Computed values

vacancy-ordered double perovskite Cs₂SnCl₆ | PBE+D3(BJ) (remark: doubtful) | orientationally averaged effective hole mass (harmonic average): 2.287 mₑ
CdZnSe2 (space group Cm), -2.4% biaxial strain in the (001) plane | PBEsol | mean atomic volume: 24.6 A^3/atom
VRuSi (space group P6̄2m) | PBE | total magnetic moment per atom: 0.31 μ_B/atom
InSc₂BN₄ (space group Cm), (010) biaxial strain, ε = -0.75% | RPBE (remark: doubtful: this method may have relaxed the cell to another structure than the given one) | orientationally averaged effective hole mass (harmonic average): 1.164 mₑ | strain-induced change in total energy: 0.501 meV/atom | mean in-plane stress σ∥ (positive = tensile): -0.577 GPa
YFeCu (space group Imma), (001) biaxial strain, ε = -1% | CHGNet 0.3.0 (machine-learned potential) | mean atomic volume: 16.3 A^3/atom
TiReSi (space group P6̄2m) | r2SCAN (remark: without LO-TO splitting) | highest phonon wavenumber at q = 0 (without LO–TO splitting): 483 cm^-1
ScNbAs₂Cl₂ (space group P6̄m2) | WC | density of electronic states g(E) within roughly 0.2 eV on either side of the Fermi level: 0.648 states/eV per atom
CdZn₅S₅Se (space group P3m1), (101̄0) biaxial strain, ε = -0.8% | PET-OMat-S (machine-learned potential) | mean atomic volume: 21.5 A^3/atom